Cl-covered Si(111), reaction SiCl2(g) + Cl* → SiCl3* (insertion in a surface bond) at a surface Si atom, 1.15 nm² cell
functional: transition-state theory on HSE06-D3(BJ)//r²SCAN+rVV10
remark: not checked against measurements
decadic logarithm of the rate per available site in 1/s, from the gas phase over the barrier, at 1 Torr and 400 °C: -3.9
decadic logarithm of the rate per available site in 1/s, from the gas phase over the barrier, at 1 Torr and 600 °C: -2.7
decadic logarithm of the rate per available site in 1/s, from the gas phase over the barrier, at 1 Torr and 800 °C: -2.0
decadic logarithm of the rate per available site in 1/s, from the gas phase over the barrier, at 1 Torr and 1000 °C: -1.5
log10 k (s⁻¹) for barrier crossing from the adsorbed state, 400 °C: 4.3
log10 k (s⁻¹) for barrier crossing from the adsorbed state, 600 °C: 5.8